When CCl3F3Si (C2/m) is calculated with HSE06+D3, the shortest Cl–neighbor distance in the first coordination shell is 2.008 Å and the longest Cl bond length in the first coordination shell is 2.009 Å.